| Formula | Space group | System | Method | Remark | Result |
|---|---|---|---|---|---|
| amorphous 2:1:1 indium-gallium-zinc oxide | - | O atom (bonded to 1 In, 1 Ga and 1 Zn; to 1 In, 1 Ga and 2 Zn without the defect; 3.05 Å from the defect) at an O vacancy (charge +2; the missing O was bonded to 1 In, 2 Ga and 1 Zn; nearest metals Ga at 2.1 Å, Ga at 2.2 Å, In at 2.7 Å, Ga at 3.0 Å and Zn at 3.1 Å) | r2SCAN | such values missed their lab check; a learned potential made the glass; includes a lasting rearrangement of the glass | ¹⁷O quadrupole coupling C_Q (eQV_zz/h) 2.15 MHz; EFG tensor asymmetry 0.40 |
| β-Si3N4 | - | O-Si pair (O_{N}–Si_{N}), charge 0, on the N site with 3 Si at 1.73 to 1.74 Å, atom: O with 3 Si at 1.70 to 1.92 Å, part of the defect | r2SCAN ΔSCF | such values missed their lab check | O 1s BE shift referenced to the oxygen-on-nitrogen defect with charge +1 -1.10 eV; O 1s BE shift due to initial-state effects, relative to the O-on-N defect at q = +1 -0.90 eV; final-state contribution to the O 1s core-level shift relative to O on the N site in charge state +1 -0.20 eV |
| monoclinic ZrO2 | P21/c | C on O's site next to interstitial H, charge -1, on the O site with 4 Zr at 2.15 to 2.27 Å | r2SCAN | - | O Bader charge averaged over 2 atoms of the type with the lower signed value among 2 types 3.1 Å from the defect center -1.35 e; q_Bader(O) for one atom 3.1 Å from the defect center (higher of 2 distinct values at this distance) -1.29 e; Zr Bader charge (one atom, 3.3 Å from the defect center) 2.65 e; O Bader charge (one atom, 3.4 Å from the defect center) -1.36 e; O Bader charge (one atom, 4.7 Å from the defect center) -1.30 e |
| NiSi | Pnma, orthorhombic | free-standing wire, 1.09 nm across and running along [100],, Ni20Si20 per period, 40 atoms in total | r2SCAN | partly reconstructed from the ideal cut | mean bond-length relaxation (d_relaxed − d_ideal)/d_ideal from the ideal cut -0.9 %; maximum internuclear distance across the wire 10.1 angstrom |
| m-Hf0.5Zr0.5O2 (100) slab in vacuum (P21/c, 6 cation layers) | - | alternating Hf/Zr planes, (2×1) surface cell, no adsorbates | r2SCAN+rVV10 | not checked against measurements | cation-plane spacing d(1–2), numbered from the outermost plane, mean of top and bottom 2.203 angstrom; cation-plane spacing d(2–3), numbered from the outermost plane, mean of top and bottom 2.797 angstrom; cation-plane spacing d(3–4), numbered from the outermost plane, mean of top and bottom 2.245 angstrom |
| bare NiO(100) | - | etch step HCl(g) → Cl (on 1 Ni) + H (on 1 O) (HCl splitting its H-Cl bond, starting over Ni and O), 1.38 nm² cell | rev-vdW-DF2//r2SCAN+rVV10 | not checked against measurements; no Hubbard U | energy change from the separated reactants to the product -1.10 eV |
| pristine (10-10) face of GaN | - | ordered monolayer of the thiol C8H18S (R-SH → RS* + H*, R = octyl, H* on a surface anion), packing density 3.04 molecules/nm², 1 per supercell | r2SCAN+rVV10 on rev-vdW-DF2 geometries | not checked against measurements | grafting energy per molecule from the vapour onto the ungrafted surface (favourable when negative) -3.59 eV |
| the reaction CH3C(CH)O* → CH3CCH* + O* on N/Ti-terminated TiN(100) | - | - | rev-vdW-DF2 | - | C-O bond length in the transition state (breaking bond) 2.26 angstrom; imaginary frequency of the transition state (magnitude, rigid slab) 269 cm⁻¹; net QTAIM charge on the adsorbate in the transition state -0.96 e; zero-point energy correction to the forward activation energy -0.10 eV |
| the reaction 20 CuAl2(s) + [Al(N(CH3)2)3]2(g) → 4 Al4C3(s) + 20 CuAl(s) + 6 AlN(s) + 18 H2(g) | - | - | optB88-vdW//rev-vdW-DF2 | this method missed its lab check, putting depositions too far uphill | electronic contribution to the reaction energy -16.88 eV; Gibbs reaction energy at 200 °C, all gases at 1 bar each -28.82 eV; Gibbs reaction energy at 300 °C, all gases at 1 bar each -30.45 eV; Gibbs reaction energy at 400 °C, all gases at 1 bar each -32.11 eV |
| amorphous phase of InGaZnO4 (3 K/ps quench) | - | O atom (bonded to 3 In and 1 Ga; 3.98 Å from the defect) at an O vacancy (charge +2; the missing O was bonded to 3 In; nearest metals In at 1.9 Å, In at 2.3 Å, In at 2.3 Å, Ga at 3.0 Å and Ga at 3.5 Å) | HSE06 on r2SCAN geometries | such values missed their lab check; a learned potential made the glass; the sign means little, as η is near 1 | ¹⁷O quadrupole coupling C_Q (eQV_zz/h) 1.93 MHz |
| the first transition state in the aqueous cleavage of the Si-Si bond of Si(OH)3-SiH2OH (a cluster model of silicon) by OH⁻ | - | 3 further explicit waters, etchant at 1 mol/L, associative path; at this point: Si-O forms | B3LYP-D4/C-PCM | - | d(Si–Si) for the bond to the leaving group 2.335 angstrom; magnitude of the imaginary frequency ν‡ 155 cm⁻¹; Si-O distance (forming bond) 2.368 angstrom; angle between the forming bond and the leaving-group bond 77 degrees |
| α-cristobalite SiO2(101) with 4.9 single silanols per nm² | - | C atom (in C6H16MoN3; bonded to 3 H and N; one of 2 alike) of the adsorbed product of the step O-Mo(NtBu)2(NMe2)* → O-Mo(NtBu)(NMe2)(NH)* + Me2C=CH2 (earlier: Mo(NtBu)2(NMe2)2 binds at O-H and loses NMe2 as HNMe2), coverage 0.61 per nm² | r2SCAN+rVV10 | the product may have lower forms | smallest bond length d(C–H) 1.09 angstrom; longest C–H bond length 1.10 angstrom; bonded C–N distance 1.45 angstrom; height relative to the topmost heavy atom of the surface before adsorption 2.6 angstrom |
| AlN | - | Li-O pair (Li_{Al}–O_{N}), ground-state configuration in each charge state | DD-r2SCAN | not checked against measurements | lowest principal elastic dipole moment at charge 0 (positive sign: defect expands the lattice) -1.0 eV; intermediate eigenvalue of the elastic dipole tensor in charge state 0 (positive for lattice expansion) 3.8 eV; P_1 in the 0 charge state (elastic dipole principal values ordered P_1 ≥ P_2 ≥ P_3, positive for dilatation of the crystal) 5.0 eV |
| gas-phase dissociative ionization e⁻ + CuCl(vtms) → Cu(vtms) + Cl⁺ + 2 e⁻ | - | vtms: vinyltrimethylsilane | r2SCAN-D4//ωB97X-D3(BJ) | not checked against measurements | thermochemical threshold E_th(0 K) 18.32 eV |
| gaseous MgH(NEtMe) | - | name: (ethylmethylamido)hydridomagnesium | binary-encounter-Bethe (BEB) theory on Hartree-Fock orbitals with an ωB97M-V threshold | not checked against measurements | Maxwellian electron-impact ionization rate coefficient at T_e = 2 eV 7.9e-16 m³/s; Maxwellian electron-impact ionization rate coefficient at T_e = 3 eV 4.5e-15 m³/s; Maxwellian electron-impact ionization rate coefficient at T_e = 5 eV 2.4e-14 m³/s; Maxwellian electron-impact ionization rate coefficient at T_e = 10 eV 1.1e-13 m³/s |
| ZnEt2 adsorbed on bare bixbyite Y2O3(111) | - | molecular adsorption, coverage 0.52 nm⁻² | RPBE-D3//r2SCAN+rVV10 | not checked against measurements | adsorbate binding energy E_b (more negative = stronger binding) -1.37 eV |
| Al(iPr-amd)Cl2 adsorbed on Al-terminated θ-CuAl2(001) | - | iPr-amd: N,N'-diisopropylacetamidinate | rev-vdW-DF2 | this method missed its lab check on binding energies | Gibbs free energy change on adsorption (harmonic) at 200 °C and 10 Pa 0.44 eV; Gibbs free energy change on adsorption (harmonic) at 300 °C and 10 Pa 0.80 eV; Gibbs free energy change on adsorption (harmonic) at 400 °C and 10 Pa 1.16 eV |
| amorphous 3:1:1 indium-gallium-zinc oxide | - | O atom (bonded to 2 In and 1 Ga at 1.81 to 2.14 Å), non-defective cell, melt-quench realization 2 | r2SCAN | such values missed their lab check; a learned potential made the glass | ¹⁷O quadrupole coupling C_Q (eQV_zz/h) 3.37 MHz; EFG tensor asymmetry 0.75 |
| the gas-phase abstraction SiH3N(CH3)2 + CH3 → SiH2N(CH3)2 + CH4 | - | - | transition-state theory with Eckart tunneling on PW6B95-D3(BJ)//ωB97X-D3(BJ) | - | base-10 logarithm of the limiting high-pressure rate constant k_∞ in cm³ molecule⁻¹ s⁻¹ at 100 °C -15.0; base-10 logarithm of the limiting high-pressure rate constant k_∞ in cm³ molecule⁻¹ s⁻¹ at 200 °C -14.5; base-10 logarithm of the limiting high-pressure rate constant k_∞ in cm³ molecule⁻¹ s⁻¹ at 300 °C -14.1; base-10 logarithm of the limiting high-pressure rate constant k_∞ in cm³ molecule⁻¹ s⁻¹ at 400 °C -13.8 |
| the reaction SiCl3CH2CHCH2* → CH2CHCH2* + SiCl3* on Si-terminated NiSi2(111) | - | - | harmonic transition-state theory on rev-vdW-DF2 | this method missed its lab check on barriers | log10(k_f/s⁻¹) at 200 °C -1.0; log10(k_f/s⁻¹) at 300 °C 1.6; log10(k_f/s⁻¹) at 400 °C 3.4; log10(k_rev/s⁻¹) at 300 °C, per site at unit coverages -1.8; log₁₀ of the surface reaction probability per collision from the gas phase at 300 °C -7.9 |
| ferroelectric NbLiO3 | R3c, rhombohedral | As interstitial | HSE06 | a lower state may be missing; the guest may have taken a host atom's site; a further charge may be stable; this method missed its lab check | q_max (stable charge states) 5 e |
| N vacancy near the interface of Si3N4 on polar GaN surfaces | - | 5.3 Å into the amorphous Si3N4 from interface 2, the N face, (000-1), of GaN against Si3N4, total charge +2, reaction: H in the N vacancy → the vacancy + H on a nearby anion | r2SCAN | one path at one site in one model; a route with other bond changes is lower; only H's modes are counted; not checked against measurements | ΔE_ZPE‡ (forward, H) -0.059 eV; forward-barrier shift from zero-point motion with deuterium -0.042 eV; ΔZPE of the reverse barrier with hydrogen -0.157 eV; zero-point contribution to the barrier of the back reaction with deuterium -0.111 eV; change in reaction energy due to zero-point energy, for hydrogen 0.098 eV; ΔE_ZPE (reaction, D) 0.069 eV |
| Al2O3-covered Ge(001) | - | model's 2 Ge atoms bonded to three Ge and one H in the Ge in a stack | PBEsol on HSE06 geometries | atoms' shifts narrowly missed their lab check; one small model of the interface | mean Ge 2p chemical shift (initial state) from the average binding energy in the bulk-like Ge region -0.37 eV; min ΔE_B(Ge 2p, initial state) relative to the Ge interior mean -0.46 eV; initial-state Ge 2p binding energy shift (maximum value, zero at the mean line inside the Ge) -0.29 eV |
| Zn(C2H5)2 adsorbed on Mo(110) with an F precoverage of 10.7 nm⁻² | - | surface cell area 1.12 nm² | rev-vdW-DF2 | this method missed its lab check on clean surfaces; the layer rearranges into a higher form than its reference, and a lower one may exist; an adsorbed state may be short-lived; the layer has a lower arrangement that the search missed | adsorption energy ΔE_ads (exothermic negative) -1.43 eV |
| gaseous RhCp(CO)(N2) | - | name: carbonyl(cyclopentadienyl)(dinitrogen)rhodium | binary-encounter-Bethe (BEB) theory on Hartree-Fock orbitals with an ωB97M-V threshold | not checked against measurements; Hartree-Fock's electronic state may differ from DFT's | electron-impact TICS at 8 eV 0.194 Å²; electron-impact TICS at 10 eV 0.727 Å²; electron-impact TICS at 12 eV 1.67 Å²; electron-impact TICS at 15 eV 3.40 Å²; electron-impact TICS at 20 eV 7.06 Å²; electron-impact TICS at 30 eV 13.4 Å² |
| aqueous-phase oxidation of Al(OH)2(H2O)-SbH2 (a model cluster for AlSb) with Br2 at the Al-Sb bond | - | oxidation by a one-step mechanism, 1 mol dm⁻³ etchant, 3 explicit water molecules added | PBE0-D3(BJ)/SMD//B3LYP-D4 | this method missed its lab check; the metal has fewer neighbors than in many solids, so may react far more easily than its film; the metal may hold too few waters; ωB97M-V's barriers on metals are below measured ones | effective activation Gibbs energy at 25 °C (maximum rise above the lowest preceding minimum, reactants included) 32.3 kJ mol⁻¹; common logarithm of the transition-state theory (TST) rate per bond per second in 1 molar etchant at 25 °C 7.1 |
| CoSi2 | Fm-3m | W migration by the vacancy mechanism, on Co's site, paired with a vacancy of Co | r2SCAN | - | net atomic charge of W from Bader analysis, lowest-energy state 0.20 e; magnetic moment of the tungsten atom in the minimum-energy configuration 0.0 Bohr magnetons; ground-state relaxation volume 7.1 Å³; d_min(W-Si) in the lowest-energy configuration 2.42 angstrom; d_min(W-Co) in the lowest-energy configuration 2.63 angstrom |
| Zr2Si | I4/mcm, tetragonal | at stoichiometry | r2SCAN + transition-state theory with r2SCAN vibrations | this method missed its lab check on diffusion in compounds; a lower path may exist | activation energy for net-transport (non-tracer) diffusion of Zr along the c axis at 300 °C 5.58 eV; log10 D_Zr (cm²/s) at 100 °C, ∥ c, net transport, not tracer -75.6; log10 D_Zr (cm²/s) at 300 °C, ∥ c, net transport, not tracer -49.3; log10 D_Zr (cm²/s) at 400 °C, ∥ c, net transport, not tracer -42.0; D_0 of Zr for net transport (not tracer), ∥ c 0.6 cm²/s; ΔV* for Zr diffusion ∥ c (net transport, not tracer) 1.17 atomic volumes |
| PdSi | Pnma, orthorhombic | palladium atoms randomly occupying silicon lattice sites, 6.2 defects per 100 lattice sites, i.e. 12% of the Si sublattice | PBEsol | a cell changed shape, which a film might not allow | D_calc 8.26 g/cc; ΔV/V_0 vs. the defect-free crystal with equal site count (uncertainty ≥ 0.5 percentage points) -0.2 % |
| SiHCl3(ads) → SiHCl2(ads) + Cl(ads) on Si-terminated NbSi2(10-12) | - | - | RPBE//rev-vdW-DF2 | not checked against measurements | ΔE_rxn (species adsorbed separately) -0.65 eV |
| the gas-phase dissociation Ni(PH3)⁻ → Ni⁻ + PH3 | - | - | ωB97M-V//ωB97X-D3(BJ) | not checked against measurements; unsure, as CCSD(T) disagrees; the double hybrid and the other functionals disagree | D(0 K) 0.08 eV |
| gas-phase conversion of Zn(C2H5)2 to Zn(C2H5)(SiH3) via silylation by SiH4 with release of C2H6 | - | - | transition-state theory with Eckart tunneling on ωB97M-V//ωB97X-D3(BJ) | not checked against measurements | base-10 logarithm of the limiting high-pressure rate constant k_∞ in cm³ molecule⁻¹ s⁻¹ at 100 °C -36.4; base-10 logarithm of the limiting high-pressure rate constant k_∞ in cm³ molecule⁻¹ s⁻¹ at 200 °C -31.6; base-10 logarithm of the limiting high-pressure rate constant k_∞ in cm³ molecule⁻¹ s⁻¹ at 300 °C -28.3; base-10 logarithm of the limiting high-pressure rate constant k_∞ in cm³ molecule⁻¹ s⁻¹ at 400 °C -25.9 |